Simulation summary

- free-standing (110) film of 10 cation layers cut from zinc blende (F-43m) GaN, hkl relative to a 4.5 Å × 4.5 Å × 4.5 Å cell, unpassivated: r²SCAN+rVV10 (remark: not checked against measurements) mean cation q_Bader (cation layer 1 from the surface, two-face average) 1.52 e, mean cation q_Bader (cation layer 2 from the surface, two-face average) 1.60 e, mean cation q_Bader (cation layer 3 from the surface, two-face average) 1.60 e, mean cation q_Bader (cation layer 4 from the surface, two-face average) 1.61 e, mean cation q_Bader (cation layer 5 from the surface, two-face average) 1.61 e
- methylated amorphous SiO2 (a model of SiOCH), with 2.8 Si-CH3 and 1.4 OH per nm², reaction O-H* + Hf(NMe2)4 → O-Hf(NMe2)3* + HNMe2 (Hf(NMe2)4 = tetrakis(dimethylamido)hafnium) at a full inhibitor layer of butylphosphonic acid (bound by BuPO3H2 + OH* → PC4H10O3* + H2O; 0.7 per nm²), 1.45 nm² cell: optB88-vdW//r²SCAN+rVV10 (remark: not checked against measurements; one patch of a glass that a learned potential made; the slab may have a lower form) adsorbed-product state energy with respect to the isolated reactants -1.90 eV, overall reaction energy, separated reactants to separated products -1.12 eV
- amorphous In-Ga-Zn-O (In:Ga:Zn = 10:1:1), In atom (bonded to 6 O; 3.56 Å from the defect) at an O vacancy (charge +2; the missing O was bonded to 3 In and 1 Zn; nearest metals Zn at 2.1 Å, In at 2.2 Å, In at 2.3 Å, In at 2.3 Å and Ga at 3.4 Å): r²SCAN (remark: not checked against measurements; a learned potential made the glass; without the cell's charged background, about 0.2 eV higher per unit of positive charge; with the core hole its sign may differ) In 1s binding energy shift in the initial-state approximation, relative to the In mean in the pristine film -0.05 eV, initial-state contribution to the In 1s binding energy shift, referenced to the same atom with no defect present -0.06 eV
- layered hexagonal (held flat) AlN with Gd on 16.7% of the cation sites, stress-free, one quasi-random Al40Gd8N48 cell: LDA (remark: not checked against measurements) energy relative to the wurtzite-type (B4) structure 219.3 meV per formula unit
- orthorhombic BaPb (Cmcm, #63), DFT-r2SCAN optimised structure, c_0 < a_0 < b_0: LAK (ρ₀λ)_a, constant mean free path 54.5 ×10⁻¹⁶ Ω m², (ρ₀λ)_b, constant mean free path 178 ×10⁻¹⁶ Ω m², (ρ₀λ)_c, constant mean free path 41.5 ×10⁻¹⁶ Ω m², resistivity times electron mean free path (same λ for all states, from the directional mean of the conductivity) 62.4 ×10⁻¹⁶ Ω m²
- Si–O bond scission by aqueous HF in the presence of H3O⁺ for the SiH2(OH)–OSiH3 cluster model of hydrogen silsesquioxane (HSQ), reactants plus 3 explicit H2O, preformed etchant complex conc. 1 M, associative mechanism: DLPNO-CCSD(T)/CBS//B3LYP-D4 plus ωB97M-V/SMD solvation (remark: this method missed its lab check) G(reactant complex) − G(separated reactants) at 25 °C 32.3 kJ mol⁻¹, ΔG‡(TS1) relative to separated reactants (Si–F formation + 3 H transfers, 25 °C) 66.8 kJ mol⁻¹, Gibbs free energy of the first intermediate (adduct) relative to the separated reactants at 25 °C 18.0 kJ mol⁻¹, ΔG(separated reactants → adduct Int2) at 25 °C 52.3 kJ mol⁻¹, G_rel of the 3rd intermediate (adduct, T = 25 °C, zero at isolated reactants) 26.5 kJ mol⁻¹, G_rel of the product complex (25 °C, reference: infinitely separated reactants) 12.3 kJ mol⁻¹
- gaseous GaCl2(dmae), name: dichloro(2-dimethylaminoethoxo)gallium: ωB97M-V//ωB97X-D3(BJ) gallium 4s content of the orbital containing the added electron in the rearranged negative ion 34 %, gallium 4p content of the orbital containing the added electron in the rearranged negative ion 26 %, chlorine 3p content of the orbital containing the added electron in the rearranged negative ion 23 %, oxygen 2p content of the orbital containing the added electron in the rearranged negative ion 6 %, excess-electron MO character beyond the occupied free-atom AO shells in the rearranged anion 6 %, r.m.s. radius of the captured electron's orbital in the anion after structural rearrangement 2.0 Å
- pair of neutral P and I atoms in vacuum, head-on impact, CM-frame energies, lowest electronic state obtained: scalar-relativistic PBE0 (remark: not checked against measurements) r_min(E = 1000 eV) 0.573 Å, r_min(E = 3000 eV) 0.3843 Å
- fcc Al Σ9[1-10](221) STGB: r²SCAN minimum Al-Al distance 2.68 Å
- beta-trisilicon tetranitride, C_N–P_Si pair, lowest-energy structure taken separately for each charge: HSE06 (remark: the pair may not be bound; not checked against measurements) (0/2−) level relative to the valence band maximum 4.81 eV, pressure coefficient of the energy separation from the VBM up to the (0/-2) level 18 meV/GPa, pressure dependence of the (0/-2) level depth below E_C, d(E_C − E_T)/dP -4 meV/GPa
- gas-phase dissociative ionization e⁻ + Ni(EtCp)H → NiH⁺ + EtCp + 2 e⁻: ωB97M-V//ωB97X-D3(BJ) (remark: not checked against measurements) 0 K thermochemical threshold energy 11.25 eV
- CH3N_ads → CH2N_ads + H_ads on silicon-terminated tetragonal MoSi2(112): rev-vdW-DF2 (remark: not checked against measurements) reaction energy with each species adsorbed separately 0.27 eV
- substrate-free HfO2 film 6 cation layers thick, cut parallel to the (001) plane of the monoclinic P21/c crystal, biaxial strain ε = +1.5%, bare surfaces: r²SCAN+rVV10 (remark: not checked against measurements) surface energy (mean of both faces, relative to the equally strained crystal) 2.07 J/m^2, E_rel (ref. bulk m-phase, P21/c, at zero strain) 605.5 meV per cation, excess energy of the equally strained parent bulk over the zero-strain bulk monoclinic polymorph (P21/c) 21.6 meV per cation, absolute electrostatic potential energy difference between the vacuum regions on either side of the slab 0.00 eV
- bromellite (beryllium monoxide), point defect H_i, lowest-energy structure taken separately for each charge: r²SCAN (remark: not checked against measurements) charge-state -1 relaxation volume, Fermi level pinned to the valence band edge 6.7 Å³, relaxation volume ΔV_rel of the -1 charge state, Fermi energy at the conduction band edge -1.3 Å³, biaxial strain coefficient of the formation energy ((001) plane, tensile strain positive) in charge state -1, Fermi energy at the valence-band maximum -170 meV/%, formation energy strain slope, uniaxial tension ∥ [100], q = -1, E_F − E_VBM = 0 -64 meV/%
- bare ruthenium(0001), reaction HfCp(NMe2)3 → C11H22HfN3* + H* (by C-H scission; HfCp(NMe2)3 = (cyclopentadienyl)tris(dimethylamido)hafnium) at a full inhibitor layer of (dimethylamino)trimethylsilane (bound by SiMe3(NMe2) → SiC5H14N* + ½ H2; 1.9 per nm²), A = 1.57 nm² per cell: rev-vdW-DF2//r²SCAN+rVV10 (remark: not checked against measurements; the inhibitors move aside, over an unknown barrier) adsorbed-product state energy with respect to the isolated reactants -0.45 eV
- reaction Ta((CH3)3CN)(N(CH3)2)(NH3)* → Ta((CH3)3CN)(HN(CH3)2)(NH2)* on N-terminated ε-TaN(10-11): r²SCAN+rVV10//rev-vdW-DF2 (remark: this method puts whole depositions too far uphill) reaction energy with each species adsorbed separately -0.16 eV
- interstitial H in amorphous Ga-Zn oxide (Ga:Zn = 1:2), 156-atom sample no. 5: r²SCAN + transition-state theory (remark: a learned potential made the glass; the activation energy is too high, to judge by measurements) activation energy E_a for diffusion of the defect with charge +1 between 100 and 400 °C 1.29 eV, log₁₀(D₀ / cm² s⁻¹) for charge state +1, 100–400 °C -2.1
- first intermediate in the aqueous cleavage of the Si-C bond of Si(OSiH3)(OH)2-CH3 (a cluster model of a low-k organosilicate) by water, 3 further explicit waters, in pure water, associative path; at this point: adduct: ωB97M-V/SMD//B3LYP-D4 Si-C Wiberg bond order (bond to the leaving group) 0.77, charge of the central Si in Knizia's intrinsic atomic orbital scheme 1.76 e, partial charge on the leaving carbon from intrinsic atomic orbital analysis -0.91 e
- an isolated pair of neutral S atoms, lowest electronic state found, relative to the separate atoms: scalar-relativistic PBE0 (remark: not checked against measurements) interaction potential at an internuclear distance of 1.6 Å -2.440 eV, interaction potential at an internuclear distance of 1.8 Å -4.492 eV
- amorphous Ga-Zn-O with Ga:Zn = 1:1, Zn atom (neighbours O at 1.88, 1.89 and 1.96 Å; nearest metal Ga at 2.89 Å; 3.06 Å from the defect) at an O vacancy (charge +2; the missing O was bonded to 2 Ga and 2 Zn; nearest metals Ga at 2.5 Å, Zn at 2.6 Å, Zn at 3.0 Å, Ga at 3.1 Å and Zn at 3.1 Å): HSE06 on r²SCAN geometries (remark: such values missed their lab check; a learned potential made the glass) ⁶⁷Zn quadrupole coupling C_Q (eQV_zz/h) 49.7 MHz, electric field gradient asymmetry parameter 0.54
- wurtzite AlN with Yb on 16.7% of the cation sites, stress-free, one quasi-random Al40Yb8N48 cell, uniform polarization reversal through the layered hexagonal structure: r²SCAN+rVV10 (remark: 4f levels left out) V/N_cation at the transition state 21.50 Å³, c/a ratio at the transition state 1.278, calculated energy band gap (at the transition state) 2.77 eV
- gas-phase dissociative electron attachment e⁻ + Mg(NEtMe)(OH) → Mg(OH)⁻ + NEtMe: CCSD(T)//ωB97X-D3(BJ) (remark: not checked against measurements) 0 K thermochemical threshold energy 1.86 eV
- gas-phase reaction SeH(OiPr) → SeH(OH) + propene: ωB97M-V//PBE0-D3(BJ) in PySCF (remark: not checked against measurements) single-step enthalpy barrier at 298 K 238.0 kJ mol⁻¹
- melt-quenched amorphous InGaZnO4 (quench rate 3 K/ps), In atom (bonded to 5 O and 1 H; to 6 O without the defect; 2.37 Å from the defect) at interstitial H (charge -1; as H on metal; nearest metals Zn at 1.8 Å, In at 2.0 Å, In at 2.4 Å, Ga at 2.7 Å and Ga at 2.7 Å): LAK on r²SCAN geometries (remark: such values missed their lab check, which had only other elements; a learned potential made the glass; usually not the lowest form at this charge) ¹¹⁵In NQCC (C_Q) 241 MHz